First-principles data

According to PET-OMat-S (machine-learned potential), SnGe3Br8 (space group P-6m2) (remark: doubtful: it includes the strain energy of another functional's geometry) has a ΔHf of -0.66 eV per atom. According to PBE+U, Gd2CoIn8 (space group P4/mmm) has a ΔHf of -0.31 eV per atom.